{"compound": "SnGePb4", "space_group": "P-3m1", "system": "at 3 GPa", "method": "LAK", "density of electronic states g(E) within roughly 0.4 eV on either side of the Fermi level [states/eV per atom]": 0.210}
{"compound": "Fe2Mn", "space_group": "C2/m", "system": "-1.5% uniaxial strain along [010]", "method": "DFT-HSE06", "density of electronic states g(E) within roughly 0.4 eV on either side of the Fermi level [states/eV per atom]": 0.374, "maximum spin magnetic moment on a single atom [μ_B]": 3.400}
{"compound": "Pb2Bi2Te5", "space_group": "P-3m1", "method": "rev-vdW-DF2", "density of electronic states g(E) within roughly 0.4 eV on either side of the Fermi level [states/eV per atom]": 0.403}
{"compound": "Al6CoPtRu4", "space_group": "P4/mmm", "method": "AM05", "density of electronic states g(E) within roughly 0.4 eV on either side of the Fermi level [states/eV per atom]": 0.613}
{"compound": "ScPd", "space_group": "Cmmm", "method": "DFT-PBEsol", "remark": "doubtful: it relaxed to a cell whose proportions differ from the given one's by over 8%", "density of electronic states g(E) within roughly 0.4 eV on either side of the Fermi level [states/eV per atom]": 0.722}
{"compound": "Sn3Cd4S3Se4", "space_group": "R3m", "system": "on the lattice of Sn3Ge4S3Se4", "method": "vdW-DF-cx", "density of electronic states g(E) within roughly 0.4 eV on either side of the Fermi level [states/eV per atom]": 0.090}
{"compound": "Ag3Au2Mg2Pd5", "space_group": "Cm", "system": "external pressure of 2.5 GPa", "method": "TM", "density of electronic states g(E) within roughly 0.4 eV on either side of the Fermi level [states/eV per atom]": 0.363}
{"compound": "RuTa15", "space_group": "Pm-3m", "system": "external pressure of 2.5 GPa", "method": "DFT-r2SCAN", "density of electronic states g(E) within roughly 0.4 eV on either side of the Fermi level [states/eV per atom]": 1.113}
{"compound": "Pt3SnTe8", "space_group": "P-3m1", "method": "HSE06+D3(BJ)", "density of electronic states g(E) within roughly 0.4 eV on either side of the Fermi level [states/eV per atom]": 0.276}
{"compound": "Cr2NbO8Ti", "space_group": "C222", "method": "SOGGA", "density of electronic states g(E) within roughly 0.4 eV on either side of the Fermi level [states/eV per atom]": 0.304, "degree of spin polarisation around EF [%]": 98.40, "maximum spin magnetic moment on a single atom [μ_B]": 2.356}
{"compound": "Pb2SiSn3", "space_group": "P3m1", "method": "DFT (LDA)", "density of electronic states g(E) within roughly 0.4 eV on either side of the Fermi level [states/eV per atom]": 0.197}
{"compound": "GaIn3PdSr", "space_group": "Cm", "system": "uniaxial [010] strain of -1.5%", "method": "r2SCAN+rVV10", "density of electronic states g(E) within roughly 0.4 eV on either side of the Fermi level [states/eV per atom]": 0.367}
{"compound": "Fe4MnNi15", "space_group": "P4/mmm", "method": "DFT-r2SCAN", "density of electronic states g(E) within roughly 0.4 eV on either side of the Fermi level [states/eV per atom]": 0.582, "degree of spin polarisation around EF [%]": -52.72, "maximum spin magnetic moment on a single atom [μ_B]": 3.664}
{"compound": "BiSbU", "space_group": "P4/nmm", "method": "DFT-HSE06", "density of electronic states g(E) within roughly 0.4 eV on either side of the Fermi level [states/eV per atom]": 0.340, "maximum spin magnetic moment on a single atom [μ_B]": 2.084}
{"compound": "NbS3Se5W3", "space_group": "P3m1", "method": "TPSS", "density of electronic states g(E) within roughly 0.4 eV on either side of the Fermi level [states/eV per atom]": 0.232}
{"compound": "Ta2NiSi3", "space_group": "Fmmm", "system": "on the lattice of Zr2NiSi3", "method": "DFT (LDA)", "density of electronic states g(E) within roughly 0.4 eV on either side of the Fermi level [states/eV per atom]": 0.570}
{"compound": "CuPdAu7", "space_group": "P-31m", "method": "DFT (LDA)", "density of electronic states g(E) within roughly 0.4 eV on either side of the Fermi level [states/eV per atom]": 0.348}
{"compound": "CoMo11", "space_group": "Immm", "method": "DFT-r2SCAN", "density of electronic states g(E) within roughly 0.4 eV on either side of the Fermi level [states/eV per atom]": 0.678, "degree of spin polarisation around EF [%]": 6.63, "maximum spin magnetic moment on a single atom [μ_B]": 1.877}
{"compound": "NiPt9Ta2", "space_group": "P4/mmm", "method": "PBEsol+SOC", "density of electronic states g(E) within roughly 0.4 eV on either side of the Fermi level [states/eV per atom]": 0.748, "maximum spin magnetic moment on a single atom [μ_B]": 0.426, "maximum absolute site-resolved orbital moment m_orb [μ_B]": 0.030}
{"compound": "NbRh", "space_group": "Pmma", "method": "DFT-HSE06", "density of electronic states g(E) within roughly 0.4 eV on either side of the Fermi level [states/eV per atom]": 0.706}
{"compound": "AuIn2", "space_group": "Pnma", "system": "biaxially strained by +1.6% in the (100) plane, cell otherwise fixed", "method": "DFT-PBEsol", "density of electronic states g(E) within roughly 0.4 eV on either side of the Fermi level [states/eV per atom]": 0.399, "E(ε) − E(0) [meV/atom]": 4.700, "average of the two in-plane principal stresses (tension taken as positive) [GPa]": 2.381}
{"compound": "LaMn2NSi2", "space_group": "Cmmm", "method": "DFT-PBEsol", "remark": "doubtful: the average over energy may be far from the value at the Fermi level itself, and can even change the other way", "density of electronic states g(E) within roughly 0.4 eV on either side of the Fermi level [states/eV per atom]": 0.695}
{"compound": "BaSe3Y2", "space_group": "P-3m1", "system": "P3m1 ordered phase, 17% dissimilar pairs", "method": "DFT-r2SCAN", "density of electronic states g(E) within roughly 0.4 eV on either side of the Fermi level [states/eV per atom]": 0.392}
{"compound": "AlPu3", "space_group": "P4mm", "system": "biaxially strained by +3.6% in the (001) plane, cell otherwise fixed", "method": "DFT-PBEsol", "density of electronic states g(E) within roughly 0.4 eV on either side of the Fermi level [states/eV per atom]": 2.724, "maximum spin magnetic moment on a single atom [μ_B]": 3.951, "average of the two in-plane principal stresses (tension taken as positive) [GPa]": 5.994}
{"compound": "Ca4Cu5Sn2Zn", "space_group": "Amm2", "method": "r2SCAN+D3(BJ)", "density of electronic states g(E) within roughly 0.4 eV on either side of the Fermi level [states/eV per atom]": 0.416}
{"compound": "Sr3Sc2HfO9", "space_group": "P-3m1", "method": "TPSS", "density of electronic states g(E) within roughly 0.4 eV on either side of the Fermi level [states/eV per atom]": 0.707}
{"compound": "B2Fe2Mg", "space_group": "I4/mmm", "method": "HISS", "density of electronic states g(E) within roughly 0.4 eV on either side of the Fermi level [states/eV per atom]": 0.178, "maximum spin magnetic moment on a single atom [μ_B]": 2.138}
{"compound": "Y2ScNi9", "space_group": "R-3m", "system": "at 6 GPa", "method": "BEEF-vdW", "density of electronic states g(E) within roughly 0.4 eV on either side of the Fermi level [states/eV per atom]": 0.949, "degree of spin polarisation around EF [%]": -2.23, "maximum spin magnetic moment on a single atom [μ_B]": 0.030}
{"compound": "Co8TaTiW2", "space_group": "P3m1", "method": "WC", "density of electronic states g(E) within roughly 0.4 eV on either side of the Fermi level [states/eV per atom]": 1.471}
{"compound": "Co3Si", "space_group": "Pm-3m", "system": "NM calculation", "method": "MS1", "density of electronic states g(E) within roughly 0.4 eV on either side of the Fermi level [states/eV per atom]": 1.206, "energy relative to the ferromagnetically initialized state [meV per Co atom]": 66.22}
{"compound": "Pd6AuCu2Sn3", "space_group": "Pmmm", "method": "DFT-PBEsol", "density of electronic states g(E) within roughly 0.4 eV on either side of the Fermi level [states/eV per atom]": 0.433, "G_VRH [GPa]": 49.31, "Hill-averaged Young's modulus [GPa]": 134.6, "polycrystalline Poisson's ratio ν (Hill average)": 0.365, "longitudinal sound velocity vl (polycrystalline) [km s⁻¹]": 4.447, "polycrystalline shear wave velocity [km s⁻¹]": 2.049}
{"compound": "Cu2SnTe3", "space_group": "Cc", "method": "DFT (LDA)", "density of electronic states g(E) within roughly 0.4 eV on either side of the Fermi level [states/eV per atom]": 0.286}